First-principles data

According to r2SCAN, Rb2TiBrCl5 in I4mm has a modulus of rigidity (Hill average) of 7.99 GPa, a Hill-averaged Young's modulus of 20.33 GPa, an enthalpy of mixing ΔH_mix from the Fm-3m end members Rb2TiBr6 and Rb2TiCl6 of 2.568 meV per atom, a Poisson's ratio (Voigt–Reuss–Hill average) of 0.272, a longitudinal acoustic velocity (polycrystalline average) of 2.882 km/s and a shear sound speed (polycrystalline) of 1.612 km/s.

According to PET-OMAD-S (machine-learned potential), Nb3CN2 in P-62m has a modulus of rigidity (Hill average) of 175.4 GPa, a Hill-averaged Young's modulus of 437.4 GPa, an elastic stiffness coefficient c11 of 496.1 GPa, an elastic stiffness coefficient c12 of 163.8 GPa, an elastic stiffness coefficient c13 of 152.7 GPa and an elastic stiffness coefficient c33 of 683.7 GPa.

According to PET-MAD-S 1.6 (machine-learned potential), HfTi2SiC4 in P3m1 has a modulus of rigidity (Hill average) of 58.03 GPa, a Hill-averaged Young's modulus of 155.7 GPa, an elastic stiffness coefficient c11 of 255.4 GPa, an elastic stiffness coefficient c12 of 115.2 GPa, an elastic stiffness coefficient c13 of 133.9 GPa and an elastic stiffness coefficient c33 of 204.2 GPa.

At the SevenNet-l3i5+D3(BJ) (machine-learned potential) level, Sn2PtS6 in C2/m shows a modulus of rigidity (Hill average) of 23.22 GPa, a Hill-averaged Young's modulus of 58.42 GPa and a Poisson's ratio (Voigt–Reuss–Hill average) of 0.258.

According to r2SCAN, Ba2PbSrO4 in Cmmm has a modulus of rigidity (Hill average) of 41.91 GPa, a Hill-averaged Young's modulus of 107.9 GPa, a Poisson's ratio (Voigt–Reuss–Hill average) of 0.287, a longitudinal acoustic velocity (polycrystalline average) of 4.552 km/s, a shear sound speed (polycrystalline) of 2.488 km/s and an elastic-constant Debye temperature TD of 307.3 K.

According to MACE-MPA-0 (machine-learned potential), Sc3PtGa2Al3 in P-62m has a modulus of rigidity (Hill average) of 59.06 GPa, a Hill-averaged Young's modulus of 146.6 GPa, an elastic stiffness coefficient c11 of 158.5 GPa, an elastic stiffness coefficient c12 of 45.85 GPa, an elastic stiffness coefficient c13 of 72.47 GPa and an elastic stiffness coefficient c33 of 153.6 GPa.

According to MACE-MPA-0 (machine-learned potential), Hf2NbGe in P4/mmm has a modulus of rigidity (Hill average) of 56.40 GPa, a Hill-averaged Young's modulus of 150.1 GPa, an elastic stiffness coefficient c11 of 196.5 GPa, an elastic stiffness coefficient c12 of 140.7 GPa, an elastic stiffness coefficient c13 of 98.07 GPa and an elastic stiffness coefficient c33 of 265.3 GPa.

According to r2SCAN+D3(BJ), Sb4TeSe5 in Cm has a modulus of rigidity (Hill average) of 20.90 GPa, a Hill-averaged Young's modulus of 51.76 GPa, an enthalpy of mixing ΔH_mix from the R-3m end members Sb2Te3 and Sb2Se3 of -2.342 meV per atom and a Poisson's ratio (Voigt–Reuss–Hill average) of 0.238.

At the PET-OMAD-S (machine-learned potential) level, WRh2Cu in I4/mmm shows a modulus of rigidity (Hill average) of 108.0 GPa, a Hill-averaged Young's modulus of 285.5 GPa, an elastic stiffness coefficient c11 of 358.4 GPa, an elastic stiffness coefficient c12 of 208.3 GPa, an elastic stiffness coefficient c13 of 218.6 GPa and an elastic stiffness coefficient c33 of 392.4 GPa.

At the SevenNet-0 (machine-learned potential) level, Co6CuAg in Pmm2 shows a modulus of rigidity (Hill average) of 57.77 GPa, a Hill-averaged Young's modulus of 155.4 GPa, a highest phonon frequency at q = 0 for the cell used in the calculation of 254.9 1/cm, a Poisson's ratio (Voigt–Reuss–Hill average) of 0.345, a longitudinal acoustic velocity (polycrystalline average) of 5.151 km/s and a shear sound speed (polycrystalline) of 2.507 km/s.

According to MACE-MPA-0 (machine-learned potential), K4AuCuP2 in C2/m has a modulus of rigidity (Hill average) of 10.16 GPa, a Hill-averaged Young's modulus of 26.32 GPa, a highest phonon frequency at q = 0 for the cell used in the calculation of 328.7 1/cm, a Poisson's ratio (Voigt–Reuss–Hill average) of 0.295, a longitudinal acoustic velocity (polycrystalline average) of 3.088 km/s and a shear sound speed (polycrystalline) of 1.665 km/s.

At the PET-MAD-S 1.6 (machine-learned potential) level, Y3ScGeBiTe2 in Pm shows a modulus of rigidity (Hill average) of 36.10 GPa, a Hill-averaged Young's modulus of 88.90 GPa, a highest phonon frequency at q = 0 for the cell used in the calculation of 211.5 1/cm, an enthalpy of mixing ΔH_mix from the P2/m end members Sc4GeBiTe2 and Y4GeBiTe2 of 14.68 meV per atom, a Poisson's ratio (Voigt–Reuss–Hill average) of 0.231 and a longitudinal acoustic velocity (polycrystalline average) of 4.070 km/s.

At the PET-OMat-S (machine-learned potential) level, BaTeSe2 in C2/c shows a modulus of rigidity (Hill average) of 9.65 GPa, a Hill-averaged Young's modulus of 24.64 GPa, a Poisson's ratio (Voigt–Reuss–Hill average) of 0.276, a longitudinal acoustic velocity (polycrystalline average) of 2.474 km/s, a shear sound speed (polycrystalline) of 1.375 km/s and an elastic-constant Debye temperature TD of 140.2 K.

According to PET-OMAD-S (machine-learned potential), Sc2ZrPd3 in P4/mmm has a modulus of rigidity (Hill average) of 28.41 GPa, a Hill-averaged Young's modulus of 78.91 GPa, an elastic stiffness coefficient c11 of 130.5 GPa, an elastic stiffness coefficient c12 of 105.5 GPa, an elastic stiffness coefficient c13 of 112.3 GPa and an elastic stiffness coefficient c33 of 153.3 GPa.

At the MACE-MPA-0 (machine-learned potential) level, Zr3TiAs4 in P3m1 shows a modulus of rigidity (Hill average) of 78.76 GPa, a Hill-averaged Young's modulus of 192.5 GPa, an elastic stiffness coefficient c11 of 192.7 GPa, an elastic stiffness coefficient c12 of 54.42 GPa, an elastic stiffness coefficient c13 of 87.49 GPa and an elastic stiffness coefficient c33 of 200.7 GPa.

At the r2SCAN level, RbKPtTe2 in Imm2 shows a modulus of rigidity (Hill average) of 10.52 GPa, a Hill-averaged Young's modulus of 27.70 GPa, a Poisson's ratio (Voigt–Reuss–Hill average) of 0.316, a longitudinal acoustic velocity (polycrystalline average) of 2.646 km/s, a shear sound speed (polycrystalline) of 1.372 km/s and an elastic-constant Debye temperature TD of 140.9 K.

According to r2SCAN+rVV10, SnPb3Se4 in C2/m has a modulus of rigidity (Hill average) of 12.83 GPa, a Hill-averaged Young's modulus of 32.70 GPa and a Poisson's ratio (Voigt–Reuss–Hill average) of 0.275.

According to PET-OMAD-S (machine-learned potential), YScTa2Ir4Sb2P2 in Pm has a modulus of rigidity (Hill average) of 59.06 GPa, a Hill-averaged Young's modulus of 156.7 GPa, a highest phonon frequency at q = 0 for the cell used in the calculation of 307.7 1/cm, an enthalpy of mixing ΔH_mix from the Pm end members YScTa2Ir4Sb4 and YScTa2Ir4P4 of 30.86 meV per atom, a Poisson's ratio (Voigt–Reuss–Hill average) of 0.326 and a longitudinal acoustic velocity (polycrystalline average) of 4.496 km/s.

According to MACE-MPA-0 (machine-learned potential), SrPtTeO6 in P312 has a modulus of rigidity (Hill average) of 40.93 GPa, a Hill-averaged Young's modulus of 107.2 GPa, an elastic stiffness coefficient c11 of 187.8 GPa, an elastic stiffness coefficient c12 of 86.80 GPa, an elastic stiffness coefficient c13 of 50.99 GPa and an elastic stiffness coefficient c33 of 122.3 GPa.

According to MACE-MPA-0 (machine-learned potential), Hf4Ti3N7 in R3m has a modulus of rigidity (Hill average) of 141.8 GPa, a Hill-averaged Young's modulus of 361.3 GPa, an elastic stiffness coefficient c11 of 456.8 GPa, an elastic stiffness coefficient c12 of 169.3 GPa, an elastic stiffness coefficient c13 of 180.8 GPa and an elastic stiffness coefficient c33 of 419.0 GPa.

According to PET-OMat-S (machine-learned potential), Hf3Pd2NiGaAl2 in Amm2 has a modulus of rigidity (Hill average) of 60.44 GPa, a Hill-averaged Young's modulus of 157.8 GPa, a Poisson's ratio (Voigt–Reuss–Hill average) of 0.305, a longitudinal acoustic velocity (polycrystalline average) of 4.599 km/s, a shear sound speed (polycrystalline) of 2.435 km/s and an elastic-constant Debye temperature TD of 316.1 K.

According to PET-OMat-S (machine-learned potential), NiAu4Cu5 in P4/mmm has a modulus of rigidity (Hill average) of 31.10 GPa, a Hill-averaged Young's modulus of 87.06 GPa, an elastic stiffness coefficient c11 of 170.2 GPa, an elastic stiffness coefficient c12 of 127.4 GPa, an elastic stiffness coefficient c13 of 140.1 GPa and an elastic stiffness coefficient c33 of 150.7 GPa.

According to MACE-MPA-0 (machine-learned potential), ZrCoGa2 in Cmcm has a modulus of rigidity (Hill average) of 65.54 GPa, a Hill-averaged Young's modulus of 169.0 GPa, a Poisson's ratio (Voigt–Reuss–Hill average) of 0.290, a longitudinal acoustic velocity (polycrystalline average) of 5.318 km/s, a shear sound speed (polycrystalline) of 2.894 km/s and an elastic-constant Debye temperature TD of 386.6 K.

At the PET-MAD-S 1.6 (machine-learned potential) level, La5TlSeS3 in Cm shows a modulus of rigidity (Hill average) of 33.84 GPa, a Hill-averaged Young's modulus of 89.04 GPa, a highest phonon frequency at q = 0 for the cell used in the calculation of 236.7 1/cm, an enthalpy of mixing ΔH_mix from the I4/m end members La5TlSe4 and La5TlS4 of 4.261 meV per atom, a Poisson's ratio (Voigt–Reuss–Hill average) of 0.316 and a longitudinal acoustic velocity (polycrystalline average) of 4.433 km/s.

At the MACE-MPA-0 (machine-learned potential) level, Mn3Cr5Fe3Si5 in R3m shows a modulus of rigidity (Hill average) of 85.39 GPa, a Hill-averaged Young's modulus of 219.4 GPa, a highest phonon frequency at q = 0 for the cell used in the calculation of 397.8 1/cm, an enthalpy of mixing ΔH_mix from the Pm-3m end members Mn3Fe8Si5 and Mn3Cr8Si5 of -22.91 meV per atom, a Poisson's ratio (Voigt–Reuss–Hill average) of 0.285 and a longitudinal acoustic velocity (polycrystalline average) of 6.476 km/s.

According to PET-OMat-S (machine-learned potential), NbCo2Ni2Ag in Imm2 has a modulus of rigidity (Hill average) of 85.36 GPa, a Hill-averaged Young's modulus of 221.0 GPa, a highest phonon frequency at q = 0 for the cell used in the calculation of 370.4 1/cm, an enthalpy of mixing ΔH_mix from the F-43m end members NbCo4Ag and NbNi4Ag of 18.52 meV per atom, a Poisson's ratio (Voigt–Reuss–Hill average) of 0.294 and a longitudinal acoustic velocity (polycrystalline average) of 5.573 km/s.

According to PET-OMat-S (machine-learned potential), RuCu5 in Pm has a modulus of rigidity (Hill average) of 54.55 GPa, a Hill-averaged Young's modulus of 146.9 GPa, a Poisson's ratio (Voigt–Reuss–Hill average) of 0.346, a longitudinal acoustic velocity (polycrystalline average) of 4.957 km/s, a shear sound speed (polycrystalline) of 2.404 km/s and an elastic-constant Debye temperature TD of 348.6 K.

At the PBEsol level, rhombohedral CdSnO3 shows a modulus of rigidity (Hill average) of 45.44 GPa, a Hill-averaged Young's modulus of 123.4 GPa, an elastic stiffness coefficient c11 of 259.7 GPa, an elastic stiffness coefficient c12 of 138.2 GPa, an elastic stiffness coefficient c13 of 95.35 GPa and an elastic stiffness coefficient c33 of 171.7 GPa.

According to EAM (force field), Co2NiCu3 in P3m1 has a modulus of rigidity (Hill average) of 60.37 GPa, a Hill-averaged Young's modulus of 158.5 GPa, an elastic stiffness coefficient c11 of 242.2 GPa, an elastic stiffness coefficient c12 of 120.5 GPa, an elastic stiffness coefficient c13 of 71.09 GPa and an elastic stiffness coefficient c33 of 261.1 GPa.

According to PET-OMat-S (machine-learned potential), Sc6AlN7 in R-3m has a modulus of rigidity (Hill average) of 142.2 GPa, a Hill-averaged Young's modulus of 344.6 GPa, an elastic stiffness coefficient c11 of 398.4 GPa, an elastic stiffness coefficient c12 of 110.0 GPa, an elastic stiffness coefficient c13 of 86.61 GPa and an elastic stiffness coefficient c33 of 427.5 GPa.

According to MACE-MPA-0+D3(BJ) (machine-learned potential), Cs5CuSb2 in R-3m has a modulus of rigidity (Hill average) of 5.27 GPa, a Hill-averaged Young's modulus of 14.15 GPa, an elastic stiffness coefficient c11 of 26.28 GPa, an elastic stiffness coefficient c12 of 9.24 GPa, an elastic stiffness coefficient c13 of 6.54 GPa and an elastic stiffness coefficient c33 of 38.74 GPa.

According to PET-OMat-S (machine-learned potential), Hf3ZrBi2P2 in P3m1 has a modulus of rigidity (Hill average) of 52.25 GPa, a Hill-averaged Young's modulus of 135.4 GPa, an elastic stiffness coefficient c11 of 155.5 GPa, an elastic stiffness coefficient c12 of 82.22 GPa, an elastic stiffness coefficient c13 of 85.70 GPa and an elastic stiffness coefficient c33 of 179.3 GPa.